DFT results

formula & system & theory & remark & vertical level above valence band of amorphous Al2O3 (charge +1 to 0) [eV] & relaxation energy after the vertical transition (charge +1 to 0) [eV] & vertical level above valence band of amorphous Al2O3 (charge 0 to +1) [eV] & relaxation energy after the vertical transition (charge 0 to +1) [eV] & mass-weighted displacement ΔQ between the charge states (+1/0) [amu^½ Å] \\
\hline
near-interfacial V_O in an amorphous Al$_{2}$O$_{3}$/SiO$_{2}$ bilayer, both layers amorphous & d = 0.6 Å from interface 1 into a-Al$_{2}$O$_{3}$, first shell 1 Al / 1 Si & hybrid DFT (HSE06) & one site in one model; a metastable level; this method missed its lab check; includes rebonding & 5.26 & 3.23 & 0.43 & 1.59 & 7.2 \\